{"compound": "MgCo2Zn3Si2", "space_group": "P3m1", "method": "vdW-DF2", "remark": "doubtful: it includes the strain energy of another functional's geometry", "formation energy per atom [eV atom⁻¹]": -0.15}
{"compound": "PdAuNiSn2", "space_group": "P3m1", "method": "r2SCAN", "DOS within ~0.4 eV of EF [states/eV per atom]": 0.367}
{"compound": "CaSnO3", "space_group": "Cmcm", "method": "HSE06", "lattice constant a [Å]": 3.120, "lattice constant b [Å]": 10.37, "cell length c [Å]": 7.525, "ρ_calc [g cm⁻³]": 5.643, "mean nearest-neighbour (NN) spacing [Å]": 2.120, "mean separation ⟨d⟩ between calcium and its 8 closest neighbors [Å]": 2.483, "expt.": "CaSnO3 (perovskite type, Pnma): density 5.572 g/cm³ (X-ray cell volume)"}
{"compound": "MnNi5", "space_group": "Amm2", "method": "HSE06", "magnetic moment per atom [μB per atom]": 1.33}
{"compound": "Ir2In3", "space_group": "P-3m1", "method": "PET-OMAD-S (machine-learned potential)", "isotropic shear modulus μ (Hill approximation) [GPa]": 51.57, "polycrystalline Young's modulus (Hill) [GPa]": 137.9, "C11 [GPa]": 207.8, "C12 [GPa]": 114.6, "C13 [GPa]": 92.65, "C33 [GPa]": 254.9}
{"compound": "Cd2HfAlPd4", "space_group": "P4/nmm", "system": "2 + 2 superlattice", "method": "HSE06", "calculated VBM–CBM gap [eV]": 0.00}
{"compound": "NaNbO3", "space_group": "P4mm", "method": "EV93", "power reflection coefficient at 589 nm [%]": 17.35, "refractive index n (λ = 589 nm)": 2.428, "optical constant k at λ = 589 nm": 0.000, "refractive index n (λ = 193 nm)": 0.996, "optical constant k at λ = 193 nm": 1.108}
{"compound": "ScInTe2", "space_group": "P-6m2", "system": "4 + 4 superlattice", "method": "PBEsol", "volume per atom [Å^3/atom]": 28.1}
{"compound": "Y3CdN", "space_group": "P4/mmm", "method": "r2SCAN-L", "remark": "doubtful: it includes the strain energy of another functional's geometry", "formation energy per atom [eV atom⁻¹]": -0.79}
{"compound": "Pb3SnS2Te2", "space_group": "Cm", "method": "r2SCAN", "mean separation ⟨d⟩ between sulfur and its 6 closest neighbors [Å]": 3.058}
{"compound": "Ti2AlO", "space_group": "P63/mmc", "method": "LDA", "calculated VBM–CBM gap [eV]": 0.00}
{"compound": "orthorhombic NiGe", "space_group": "Pnma", "method": "HSE06", "DOS within ~0.4 eV of EF [states/eV per atom]": 0.205}
{"compound": "Nb3Zn", "space_group": "Pm-3n", "method": "PBEsol", "DOS within ~0.4 eV of EF [states/eV per atom]": 1.270}
{"compound": "tetragonal Cr2B", "method": "r2SCAN", "lattice constant a [Å]": 5.109, "cell length c [Å]": 4.245, "ρ_calc [g cm⁻³]": 6.884, "mean nearest-neighbour (NN) spacing [Å]": 2.161, "mean separation ⟨d⟩ between boron and its 10 closest neighbors [Å]": 2.169, "expt.": "a = 5.18, c = 4.32 Å (CuAl2 type), density 6.53 g/cm³ (tetragonal)"}
{"compound": "Au2In2Bi", "space_group": "P3m1", "method": "SevenNet-l3i5 (machine-learned potential)", "formation energy per atom [eV atom⁻¹]": -0.07}
{"compound": "AlGaTe3", "space_group": "Imm2", "system": "1 + 1 superlattice", "method": "SOGGA", "hole effective mass mh* harmonically averaged over directions [m_0]": 0.284, "median of the energy distribution of optical transitions [eV]": 4.177}